Computed values

- H at an interstitial site in low-density amorphous InGaZnO4, ρ = 5.24 g cm⁻³, 168-atom supercell, sample 7: HISS + transition-state theory with r²SCAN prefactors (remark: a learned potential made the glass; the activation energy is too high, to judge by measurements) Arrhenius activation energy of the defect diffusivity (q = +1, 100–400 °C) 1.50 eV, Arrhenius pre-exponential of the diffusivity as log10(D_0 in cm²/s), q = +1, T = 100–400 °C -0.3